{"compound": "dissociation of adsorbed HCHO into adsorbed HCO and H on PF3-precovered Rh(111) (3.0 PF3 per nm²)", "system": "1.01 nm² cell", "method": "rev-vdW-DF2", "breaking C-H bond distance at the TS [Å]": 1.39, "imaginary frequency of the transition state (magnitude, rigid slab) [1/cm]": 385, "Q_ads^TS (Bader, net) [e]": -0.36, "zero-point energy contribution to the forward activation barrier [eV]": -0.14}
{"compound": "hafnium oxide", "space_group": "Pca21", "system": "V(O)-F(O) associate, charge 0, spin 1/2, on the O site with 3 Hf at a mean 2.10 Å and the O site with 4 Hf at a mean 2.18 Å, about C1 symmetry, nucleus: O with 3 Hf at 2.03 to 2.12 Å, 4.37 Å from the atom with the most spin", "method": "DFT-HSE06", "remark": "the electron may be partly the host's own", "principal component of A(¹⁷O) with the smallest absolute value [MHz]": -4.03, "¹⁷O principal hyperfine coupling constant (middle by magnitude) [MHz]": -4.29, "¹⁷O principal hyperfine coupling constant (largest in magnitude) [MHz]": -9.79, "core-polarisation term of the isotropic ¹⁷O HFCC [MHz]": 1.21}
{"compound": "amorphous SiO2 with 4.1 F per nm²", "system": "etch step (*O)SiF3 + HF(g) + H2O(g) → *OH + H2O(g) + SiF4(g) (HF breaking the last Si-O back bond, with H2O as the proton's relay; once the site has reacted with 1 HF), at the Si that starts bonded to F at 1.56, F at 1.57, F at 1.57 and O at 1.61 Å, whose 1.61 Å bond breaks, 1.45 nm² cell", "method": "transition-state theory on HSE06-D3(BJ)//r2SCAN+rVV10 with a CCSD(T) cluster correction", "remark": "r2SCAN+rVV10 missed its lab check on barriers; one patch of a glass that a learned potential made; one site of one small amorphous model; the saddle may be that of another motion; the surface is metastable, as it has a lower form", "log base 10 of the per-second reaction rate constant of the adsorbed species at 25 °C": 1.2, "log base 10 of the per-second reaction rate constant of the adsorbed species at 250 °C": 5.5, "log base 10 of the per-second reaction rate constant of the adsorbed species at 600 °C": 7.8}
{"compound": "hydroxylated monoclinic ZrO2(001), with 7.5 bridging OH per nm², after adsorbing 3.7 HCl per nm²", "system": "1.07 nm² cell", "method": "RPBE//r2SCAN+rVV10", "modification-induced vacuum level shift, measured against the potential deep inside the slab [eV]": 1.32}
{"compound": "reaction 68/5 Ti5Si3(s) + Ti(C6H6)2(g) → 51/5 Ti5Si4(s) + 6 TiH2(s) + 12 TiC(s)", "method": "rev-vdW-DF2", "remark": "this method missed its lab check, putting depositions too far uphill", "reaction energy from total electronic energies [eV]": -21.65, "ΔG_rxn (200 °C, each gas at 1 bar) [eV]": -20.61, "ΔG_rxn (300 °C, each gas at 1 bar) [eV]": -20.17, "ΔG_rxn (400 °C, each gas at 1 bar) [eV]": -19.71}
{"compound": "amorphous In-Zn oxide (In:Zn = 1:5)", "system": "O atom (bonded to 1 In and 3 Zn; 3.02 Å from the defect) at an O vacancy holding one H (charge +1; as H on metal; the missing O was bonded to 1 In and 3 Zn; nearest metals Zn at 2.0 Å, Zn at 2.2 Å, In at 2.6 Å, Zn at 2.7 Å and Zn at 3.2 Å)", "method": "LAK on r2SCAN geometries", "remark": "such values missed their lab check; a learned potential made the glass", "¹⁷O quadrupole coupling constant (C_Q) [MHz]": -1.24}
{"compound": "second transition-state structure of OH⁻-induced Si-O bond rupture in aqueous Si(CH3)(OH)2-OSiH3 (low-k OSG cluster)", "system": "no further explicit waters, etchant at 1 mol/L, associative path; at this point: Si-O breaks", "method": "ωB97M-V/SMD//B3LYP-D4", "Wiberg bond order between the central Si and the leaving O": 0.24, "charge of the central Si in Knizia's intrinsic atomic orbital scheme [e]": 1.80, "IAO-derived partial atomic charge on the O being displaced [e]": -1.10}
{"compound": "(2×1)-reconstructed Ge(100) carrying one H on every dimer atom and 0.8 adsorbed HF/nm²", "system": "1.28 nm² cell", "method": "r2SCAN+rVV10", "remark": "a rebuilt layer, which a real surface needn't reach", "mean net atomic charge (Bader) of added F with 1 Ge neighbours [e]": -0.73, "r(F-Ge), average bond length for added F atoms bonded to 1 Ge [Å]": 1.762}
{"compound": "aqueous cleavage of the In-O bond of In(OH)2(H2O)-OGa(OH)2(H2O) (a cluster model of an oxide of In, Ga, Zn or Sn, such as IGZO or ITO) by H2O2 (keeping its O-O bond)", "system": "3 further explicit waters, etchant at 1 mol/L, a path on which the metal first binds the new group", "method": "r2SCAN-D4/SMD//B3LYP-D4", "remark": "this method missed its lab check; the change with temperature is unreliable; the metal has fewer neighbors than in many solids, so may react far more easily than its film; the metal may hold too few waters; ωB97M-V's barriers on metals are below measured ones; forms with a further bridge, which can be much lower, were left out", "per-bond log10 TST rate (rate in s⁻¹) for 1 M etchant at T = 80 °C": 7.4}
{"compound": "amorphous Ga-Zn-O with Ga:Zn = 2:1", "system": "Zn atom (bonded to 4 O; 2.21 Å from the defect) at interstitial H (charge -1; as a hydroxyl; nearest metals Zn at 2.2 Å, Zn at 2.5 Å, Ga at 2.5 Å, Ga at 2.7 Å and Ga at 2.7 Å)", "method": "DFT-r2SCAN", "remark": "not checked against measurements; a learned potential made the glass; the structure isn't a minimum in HSE06; metals trap two of the electrons; includes a lasting rearrangement of the glass; without the cell's charged background, about 0.2 eV higher per unit of positive charge; with the core hole its sign may differ", "initial-state contribution to the Zn 1s binding energy shift from the average over Zn atoms in the defect-free film [eV]": 0.29, "initial-state Zn 1s core-level binding energy shift relative to the same atom in the defect-free structure [eV]": 0.39}
{"compound": "clean Si-Co-Si trilayer-terminated CoSi2(111)", "system": "W atom (bonded to O and 4 Cl, and to Si and Co of the surface) of intact adsorbed WOCl4, coverage 0.91 per nm²", "method": "RPBE ΔSCF on r2SCAN+rVV10 geometries", "remark": "not checked against measurements; partly dissociated, with a bond stretched by over 18%; at best metastable, as a reacted form is lower; less sure for a transition metal in a compound", "W 4f7/2 CLS after adding the surface's pre-adsorption work function (ref. W bonded to O and 4 Cl in WOCl4 gas) [eV]": -5.03}
{"compound": "the reaction Ir(hfac)(CO)2* → Ir(hfac)(CO)* + CO* on Ir(211) precovered with 4.4 Al per nm²", "system": "1.82 nm² cell, hfac: hexafluoroacetylacetonate", "method": "RPBE//rev-vdW-DF2", "Ea,app (from the gas-phase reactant) [eV]": -2.81}